First-principles data

compound; case; method; remark; result
C diffusion along the coincidence interface of Mo(110) with TiN(001); matched at 12:10 surface cells, rotated by 26.2°, TiN strained by -1.9% and -4.1%; PBEsol; "the same calculation in r2SCAN missed its lab check; an idealized interface"; "Q = E_f + Em along [-111] (E_f = 0 if no defect must form) 2.35 eV; Q = E_f + Em along [1-12] (E_f = 0 if no defect must form) 2.35 eV; activation energy in the easiest direction minus the bulk value 1.01 eV; Qgb,min − Q_bulk + E_seg -1.73 eV"
H diffusion along the coincidence-site-lattice interface between Ir(111) and N-terminated WC-structured TaN(0001); matched at 16:13 surface cells, rotated by 13.9°, TaN strained by 2.7% and 2.7%; RPBE; "the same calculation in r2SCAN missed its lab check; an idealized interface"; "Q = E_f + Em along [-101] (E_f = 0 if no defect must form) 1.29 eV; Q = E_f + Em along [1-21] (E_f = 0 if no defect must form) 1.29 eV; activation energy in the easiest direction minus the bulk value 0.98 eV; Qgb,min − Q_bulk + E_seg -0.62 eV"
Ru diffusion along the Σ5 (210)[001] symmetric tilt grain boundary in fcc Ir; -; r²SCAN; this method missed its lab check; "Q = E_f + Em along [001] (E_f = 0 if no defect must form) 2.81 eV; Q = E_f + Em along [1-20] (E_f = 0 if no defect must form) 3.26 eV"
Si GB diffusion in fcc Al (along the Σ3(112)[1-10] STGB); -; RPBE; the same calculation in r2SCAN missed its lab check; "Q = E_f + Em along [1-10] (E_f = 0 if no defect must form) 0.65 eV; Q = E_f + Em along [11-1] (E_f = 0 if no defect must form) 0.99 eV; activation energy in the easiest direction minus the bulk value -0.46 eV; Qgb,min − Q_bulk + E_seg -0.61 eV"
Ti diffusion along the Σ11 (332)[1-10] symmetric tilt grain boundary in bcc Mo; -; r²SCAN; this method missed its lab check; "Q = E_f + Em along [1-10] (E_f = 0 if no defect must form) 3.21 eV; Q = E_f + Em along [11-3] (E_f = 0 if no defect must form) 2.82 eV; activation energy in the easiest direction minus the bulk value -1.74 eV; Qgb,min − Q_bulk + E_seg -1.64 eV"
Ni diffusion in bulk hcp Ru; -; PBEsol; the same calculation in r2SCAN missed its lab check; Arrhenius activation energy for diffusion, including any point-defect formation term 5.11 eV
O migration in bulk Rh; -; PBEsol; the same calculation in r2SCAN missed its lab check; Arrhenius activation energy for diffusion, including any point-defect formation term 1.48 eV